First-principles data

Q: What does r2SCAN+rVV10 on r2SCAN geometries give for Mo_i in amorphous WO3 (E_F = E_g/2 above the VBM) (remark: not checked against measurements; a learned potential made the glass)?
A: The ground-state charge state is 6 e.

Q: What does HSE06 ΔSCF give for an O atom (bonded to 3 Al at 1.78 to 1.89 Å; 3.0 Å from the defect's centre; 3.1 Å into the amorphous Al2O3 from the interface) at an O vacancy with added 2 H (charge 0; 1.3 Å into the amorphous Al2O3 from the interface) in a stack of amorphous Al2O3 on amorphous SiO2 (remark: atoms' shifts narrowly missed their lab check; one small model of the interface)?
A: The O 1s CLS vs. the same atom with the defect absent is 0.01 eV.

Task: estimate the PBEsol + non-self-consistent spin-orbit coupling on rescaled r2SCAN geometries result for tetragonal Al3Zr intermetallic (space group I4/mmm) (ZrAl3 prototype, tI16) (remark: not checked against measurements).
Answer: bulk Sharvin conductance per unit area in the [110] direction at 300 K 0.434 ×10¹⁵ S/m²

Task: estimate the HSE06-D3//r2SCAN+rVV10 result for EtSH adsorbed on Ge(100)-(2×1), with one SH and one H on each dimer, and every SH on the same side of the row (intact molecule, surface coverage 0.78 nm^-2) (remark: not checked against measurements).
Answer: binding energy to the surface (negative if bound) -0.50 eV

Task: estimate the PBEsol result for the band of the antisymmetric B-F stretch of F bonded to B (one mode per cell) at the reacting site before the step F* + BF2* → BF3 (earlier: BF3 dissociates at its bond to F) on bare rhodium (111) substrate (cell area 1.0 nm²).
Answer: average length of the stretching bonds 1.351 Å

Q: What does rev-vdW-DF2 give for the reaction Al(iPr-amd)(CH3)2* → Al(iPr-amd)(CH3)* + CH3* on Al-terminated NiAl(100) (iPr-amd: N,N'-diisopropylacetamidinate) (remark: this method puts whole depositions too far uphill)?
A: The ΔE_r (each adsorbed species calculated separately) is -0.80 eV.

Task: estimate the RPBE result for interstitial C at the coincidence interface of Si-terminated CoSi2(111) with β-Si3N4(0001) (Γ = 1/0.49 atoms/nm², 4:1 interface supercell, twisted by 0°, Si3N4 lattice strained -1.2% and -1.2%) (remark: the same calculation in r2SCAN missed its lab check; an idealized interface, with no sites tried inside the Si3N4; it's nearly two separate defects in one place; depends on the coverage, as the cell is narrow; the fracture surfaces are metastable; holds only for this coverage, as the guest rebuilds the face; includes a transfer of charge that parted faces wouldn't have).
Answer: ΔW_sep per solute atom (Rice-Wang), solute on the Si3N4 fracture surface, negative for embrittlement -1.29 eV

Task: estimate the B2GP-PLYP-D3(BJ)//ωB97X-D3(BJ) result for the gas-phase dissociation SiCl3(hfac) → SiCl2(hfac) + Cl (hfac: hexafluoroacetylacetonato) (remark: not checked against measurements).
Answer: bond strength (BDE, 0 K) 2.47 eV

Q: What does r2SCAN on HSE06 geometries give for the Y-S pair (Y(Hf)–S(O)) in m-HfO2 (charge 0, spin 1/2, on the O site with 3 Hf at a mean 2.08 Å, about C1 symmetry, nucleus: S with 2 O at 2.35 to 2.56 Å, 3 Hf at 2.44 to 2.76 Å and 1 Y at 2.90 Å, part of the defect and with the most spin) (remark: this charge is never the stable one)?
A: The quadrupole coupling constant (QCC) eQV_zz/h for sulfur-33 is -29.2 MHz and the spin density integrated over the atom's Voronoi cell is 0.541 electrons.

Task: estimate the RPBE//rev-vdW-DF2 result for Ru(cyclo[CH2CHCHCHCHCH])(PhEt) adsorbed on Ru(10-11) (PhEt: ethylbenzene) (remark: the same calculation in rev-vdW-DF2 missed its lab check; an adsorbate's ring lies on the surface, and has nearly left its metal).
Answer: formation energy relative to Ru(s), CH4(g) and H2(g) 15.19 eV

Q: What does r2SCAN+rVV10 on rescaled r2SCAN geometries give for F trapped at a vacancy in Re (space group P63/mmc) (F next to 3 Re) (remark: not checked against measurements)?
A: The E_b of interstitial F to the vacancy (no ZPE, E_b > 0 for attraction) is 3.60 eV and the trapping energy of interstitial fluorine at the vacancy (positive if trapping is favourable, including r2SCAN zero-point energy) is 3.64 eV.

Task: estimate the HSE06 (relaxed in HSE06) + transition-state theory with r2SCAN prefactors result for oxygen vacancy in amorphous indium–gallium–zinc oxide (In:Ga:Zn atomic ratio 2:1:2) (average over samples) (remark: a learned potential made the glass; not checked against measurements).
Answer: log D (base 10, D in cm²/s) for the +2 charge state at 100 °C -20.9

Task: estimate the r2SCAN-D4/SMD//B3LYP-D4 result for the cleavage of the Si–O bond by HF in water for the SiF3-OSiH3 cluster model of SiO2 (6 extra explicit H2O, [etchant] = 1 M, associative pathway) (remark: this method missed its lab check).
Answer: ΔG of the product complex vs. separated reactants (25 °C) -4.8 kJ/mol

Q: What does r2SCAN on HSE06 geometries give for the F-Ga pair (F(i)–Ga(Zr)) in monoclinic ZrO2 (charge -1, spin 1/2, about C1 symmetry, nucleus: Zr with 8 O at 2.05 to 2.36 Å, 2.22 Å from the atom with the most spin) (remark: this charge is never the stable one; the isotropic part is numerically unsure by about 3 MHz; the isotropic part lacks core polarization; in a test radical the isotropic part was over 25% off the all-electron value)?
A: The isotropic ⁹¹Zr HFCC is 12.3 MHz.

Q: What does rev-vdW-DF2 give for CH3C(CH2)NC adsorbed on Ni/Si-terminated NiSi(111) precovered with 13.0 Si per nm² (1.16 nm² cell) (remark: this method missed its lab check on clean surfaces; the surface itself rearranges; the clean surface was searched harder than the layer)?
A: The change in E_ads with respect to the pristine surface (positive = less strongly bound) is 0.67 eV.

Q: What does HISS give for Ga vacancy near the pseudomorphic Al0.25Ga0.75N/GaN(0001) interface (GaN side of interface 2, the N-face (000-1) of GaN facing Al0.25Ga0.75N, 1.6 Å in, 4 N neighbours) (remark: one site in one model; a broken-symmetry spin state; the same calculation in HSE06 missed its lab check)?
A: The Hubbard U of the defect level, U_eff, with q = 0 as the middle charge state is 0.13 eV.

Task: estimate the transition-state theory with Eckart tunneling on PBE0-D3(BJ)//ωB97X-D3(BJ) result for the oxidative addition of CH3OH to Ir(hfac)(CO) in the gas phase, giving IrH(CH3O)(hfac)(CO) (hfac: hexafluoroacetylacetonate) (remark: the same calculation in ωB97M-V missed its lab check on rates; overstated, as the saddle lies below the reactants; may be far slower at low pressure).
Answer: log10 rate constant (cm3 molecule-1 s-1, 100 °C, high-P limit) -9.4, log10 rate constant (cm3 molecule-1 s-1, 200 °C, high-P limit) -9.5, log10 rate constant (cm3 molecule-1 s-1, 300 °C, high-P limit) -10.0 and log10 rate constant (cm3 molecule-1 s-1, 400 °C, high-P limit) -10.6

Q: What does r2SCAN on HSE06 geometries give for Co at the Si position (Co(Si)) in sinoite (Si2N2O) (charge 0, spin 5/2, about C1 symmetry, nucleus: Si with 1 O at 1.60 Å and 3 N at 1.72 to 1.73 Å, 3.21 Å from the atom with the most spin)?
A: The spin density integrated over the atom's Voronoi cell is 0.014 electrons.

Task: estimate the binary-encounter-Bethe (BEB) theory on G0W0 levels//ωB97X-D3(BJ) result for gaseous InMe(NMe2)2 (name: bis(dimethylamido)(methyl)indium) (remark: not checked against measurements).
Answer: Maxwellian EII rate coefficient at kT_e = 2 eV 1.1e-15 m³/s, Maxwellian EII rate coefficient at kT_e = 3 eV 7e-15 m³/s, Maxwellian EII rate coefficient at kT_e = 5 eV 3.9e-14 m³/s and Maxwellian EII rate coefficient at kT_e = 10 eV 1.8e-13 m³/s

Task: estimate the LDA result for Ca-Ge co-doped wurtzite AlN with 16.7% Ca and 16.7% Ge on the cation sites (unstressed, one Al32Ca8Ge8N48 SQS, uniform polarity inversion across the flat-layer hexagonal state) (remark: not checked against measurements).
Answer: energy barrier for polarization reversal 247.3 meV per formula unit, total energy change on polarization reversal with the dopant configuration frozen -10.6 meV per formula unit and ferroelectric polarization P_s along c, half of the total reversal 2P_s 127.2 μC/cm²

Task: estimate the DD-PBE0 on HSE06 geometries result for Hf on Si's site next to S on O's site in α-quartz SiO2 (space group P3221) (charge +3, spin 1/2, about C1 symmetry, nucleus: S with 1 O at 1.58 Å and 1 Si at 2.34 Å, part of the defect and with the most spin) (remark: the sign means little, as η is near 1).
Answer: quadrupole coupling constant (QCC) eQV_zz/h for sulfur-33 38.4 MHz

Task: estimate the r2SCAN result for an O atom (bonded to 1 Ga and 3 Zn; 3.08 Å from the defect) at interstitial H (charge +1; as a hydroxyl; nearest metals Zn at 2.3 Å, Zn at 2.5 Å, Zn at 2.5 Å, Zn at 2.6 Å and Ga at 2.8 Å) in amorphous mixed oxide of indium, gallium and zinc in the atomic proportions 2:1:3 (remark: not checked against measurements; a learned potential made the glass; without the cell's charged background, about 0.2 eV higher per unit of positive charge; with the core hole its sign may differ).
Answer: O 1s XPS binding energy shift (initial-state approximation) referenced to the mean of all O sites in the defect-free film -0.09 eV and ΔE_B(O 1s, initial state) with respect to the same site in the defect-free cell 0.22 eV

Q: What does PBEsol give for a periodically repeated stack of (100)-oriented TiO2 and GeO2 layers on a common anatase lattice (3 and 1 cation planes in turn, stress-free, space group Pmma, the ideal anatase cell's axes) (remark: not checked against measurements)?
A: The a is 3.731 Å, the b-axis length is 3.771 Å, the c-axis length is 9.506 Å and the V_cell/Z is 33.43 Å3.

Task: estimate the ωB97M-V/SMD//B3LYP-D4 result for the breaking of the Si-N bond by F⁻(aq) in silicon nitride modeled as the cluster Si(OH)3-NHSiH3 (2 extra explicit H2O, [etchant] = 1 M, associative pathway) (remark: this method missed its lab check; in ωB97M-V/SMD it lies below a neighboring minimum, so is no barrier from that side).
Answer: G(TS3, H transfer) − G(isolated reactants) at 25 °C 47.1 kJ/mol and free energy of the Si–N bond-breaking transition state TS4 relative to the isolated reactants at 25 °C 33.1 kJ/mol

Q: What does rev-vdW-DF2 give for a bilayer of GaSe-type Ga2SeTe (Te-Ga-Ga-Se from the bottom) on ZrSe2 in AbC AbbA stacking (sites lettered from the bottom, anions in capitals, strained to a common lattice) (remark: not checked against measurements; rough, as the gap is nearly or fully closed; sensitive to the choice of valence shells)?
A: The van der Waals gap (distance between facing atomic planes) is 3.173 Å.

Task: estimate the PBEsol result for Ag at the Σ3 (112)[1-10] symmetric tilt grain boundary in fcc Ir (1.38 solute atoms per nm²) (remark: the same calculation in r2SCAN missed its lab check).
Answer: impurity segregation energy at its preferred segregation site, relative to its preferred site in bulk iridium (negative if bound) -0.44 eV

Q: What does rev-vdW-DF2 give for an ordered monolayer of the phosphonic acid C8H19O3P (R-PO(OH)2 → RPO3* + H2, R = octyl) on bare Ag(111) (3.97 molecules per nm², 2 per cell) (remark: this kind of calculation missed its lab check)?
A: The z_max(molecules) − z_max(uncoated surface), excluding H atoms is 10.0 Å.

Task: estimate the HSE06 on r2SCAN geometries result for an H atom (neighbours In at 1.94 Å (which has 5 O), In at 1.99 Å (5 O); nearest O at 2.71 and 2.74 Å) at an O vacancy holding two H (charge 0; as two H on metals; the missing O was bonded to 4 In; nearest metals In at 2.1 Å, In at 2.2 Å, In at 2.4 Å, In at 2.6 Å and In at 3.8 Å) in amorphous mixed oxide of indium, gallium and zinc in the atomic proportions 3:1:1 (remark: such values missed their lab check, which had only other elements; a learned potential made the glass; the structure isn't a minimum in HSE06).
Answer: electric quadrupole coupling constant C_Q of the ²H nucleus 0.052 MHz and asymmetry parameter η of the electric field gradient tensor 0.18

Task: estimate the r2SCAN result for a Si dangling bond (backed by two C and one N) with added NH2 near the interface of nitrided SiO2 on 4H-SiC(11-20) (d = 0.7 Å into 4H-SiC from interface 2) (remark: one site in one model; shallow levels aren't counted; a lower structure may be missing; its depth differs with its charge).
Answer: equilibrium defect charge for any Fermi-level position in the band gap of 4H-SiC 0.00 e

Q: What does RPBE give for Ti at the Σ5 (210)[001] symmetric tilt grain boundary in fcc Al (one solute atom per 0.89 nm²) (remark: the same calculation in r2SCAN missed its lab check; may depend on the cell's size)?
A: The solute binding energy at the most stable site relative to a substitutional site in bulk Al, negative if bound is -0.12 eV.

Task: estimate the r2SCAN+rVV10 result for Ru(EtCp)2 adsorbed on chlorinated rutile TiO2(110), with 2.6 terminal Cl and 2.6 bridging Cl per nm² (coverage 0.87 per nm², intact) (remark: the gap nearly closes, so it's sensitive to the cell and method).
Answer: total Bader charge summed over the adsorbate atoms, net of nuclear charge 0.31 e, adsorption-induced change in vacuum level, ΔE_vac -1.16 eV and size of the Hirshfeld-partitioned spin moment on the adsorbed species 0.29 μ_B

Task: estimate the r2SCAN+rVV10 result for the ligand transfer O* + SOBr2 → O-SOBr* + Br*, which hands Br to a top Zn atom (originally bonded to 3 O) on bare (10-10) surface of wurtzite ZnO (1.34 nm² surface cell) (remark: not checked against measurements; other bonds change too).
Answer: reaction energy referenced to the separated reactants -3.11 eV